compound  space group  theory  remark  enthalpy of formation [eV/atom]
As₄BrI₃W₄  Pm, monoclinic  r²SCAN  doubtful: it includes the strain energy of another functional's geometry  0.14